| Formula | Symmetry | System | Functional | Result | experiment |
|---|---|---|---|---|---|
| AuAg3In | R3m | - | PBEsol | mean atomic volume 17.9 Å³/atom | - |
| RuPdGe2 | Pmc21 | - | PBEsol | formation energy -0.42 eV/atom | - |
| CdZn3SSe3 | R3m | -2% uniaxial strain parallel to [1-100] | revTPSS | computed minimum direct band gap 1.269 eV | - |
| zinc telluride | - | -1.5% uniaxial strain parallel to [110] | PBE0 | computed minimum direct band gap 2.572 eV | unstrained ZnTe (F-43m): band gap 2.26 eV (bulk) |
| DyCr6In2Sn4 | Cmmm | - | PBE | formation energy 0.09 eV/atom | - |
| ScAlN2 | R-3m | - | PBEsol | relative energy vs. Cm ordering -28.00 meV/atom | - |
| Na3AlGeSe | Ima2 | - | HSE06@PBE | computed E_gap 0.92 eV | - |
| Cu2GaScO4 | P-3m1 | +5.4% [11-20]/[0001] shear strain | PBEsol | average distance from each atom to its closest neighbor 1.885 Å; shortest center-to-vertex distance in the O coordination polyhedron 1.822 Å; longest O bond length in the first coordination shell 2.039 Å | - |